DFT results

MoAlGe2 (P42nm) by r2SCAN meta-GGA -> magnetic moment per atom 0.00 μB per atom
tetragonal Mg4Pt3H4 (No. 139) by r2SCAN meta-GGA -> magnetic moment per atom 0.00 μB per atom
tetragonal Si2OS3 (No. 118) by r2SCAN meta-GGA -> magnetic moment per atom 0.00 μB per atom
pyrite-type CdSe2 (No. 205) by r2SCAN+rVV10 -> magnetic moment per atom 0.00 μB per atom
Se8S (P1) by r2SCAN meta-GGA -> magnetic moment per atom 0.00 μB per atom
rhombohedral MgPtO3 (No. 148) by HSE06 hybrid DFT -> magnetic moment per atom 0.00 μB per atom
rhombohedral NbAs2Se2 (No. 166) by rev-vdW-DF2 -> magnetic moment per atom 0.00 μB per atom
tetragonal Si7Se12S2 (No. 122) by HSE06 hybrid DFT -> magnetic moment per atom 0.00 μB per atom
tetragonal Mn3Sb (No. 139) by r2SCAN meta-GGA -> magnetic moment per atom 0.00 μB per atom
Sc20Zr7N26 (R3m) by DFT (PBEsol) -> magnetic moment per atom 0.00 μB per atom
cubic BaMo2O6 (No. 225) by r2SCAN+rVV10 -> magnetic moment per atom 0.00 μB per atom
tetragonal LiFe3AlSi3N8 (No. 81) by r2SCAN meta-GGA (remark: the magnetic order is undecided) -> magnetic moment per atom 0.00 μB per atom
Pb3Sb4O9 (R3) by HSE06 hybrid DFT -> magnetic moment per atom 0.00 μB per atom
orthorhombic Zn3Ru8Te19 (No. 31) by r2SCAN+rVV10 -> magnetic moment per atom 0.00 μB per atom
trigonal Mg2Al2S5 (No. 164) by optB86b-vdW -> magnetic moment per atom 0.00 μB per atom
NdCuO3 (R-3c) by r2SCAN+U (remark: 4f moments left out) -> magnetic moment per atom 0.00 μB per atom
trigonal Ti6Ru3Os3AsP5 (No. 157) by r2SCAN meta-GGA -> magnetic moment per atom 0.00 μB per atom
orthorhombic Mg2NiZnGeSi (No. 25) by r2SCAN meta-GGA -> magnetic moment per atom 0.00 μB per atom
monoclinic Cs2InAlSe4 (No. 15) by r2SCAN meta-GGA -> magnetic moment per atom 0.00 μB per atom
Cs3AlBi2 (Immm) by r2SCAN+rVV10 -> magnetic moment per atom 0.00 μB per atom
cubic Sc3O4 (No. 217) by r2SCAN meta-GGA -> magnetic moment per atom 0.00 μB per atom
rhombohedral Ti3B4C (No. 166) by r2SCAN meta-GGA -> magnetic moment per atom 0.00 μB per atom
Ga3AlO6 (R3) by r2SCAN meta-GGA -> magnetic moment per atom 0.00 μB per atom
cubic sodium hexafluoroscandate (No. 206) by HSE06 hybrid DFT -> magnetic moment per atom 0.00 μB per atom